When palladium tin phosphide (Pd₇SnP₂) (space group Fmmm) is calculated with BEEF-vdW, the N(E) within ~0.2 eV of E_F is 0.466 states/eV per atom.
When the (110) facet of Co₄Zn intermetallic (space group I4/m) (3.9 Å film) is calculated with DFT-r2SCAN, the WF is 4.6 eV.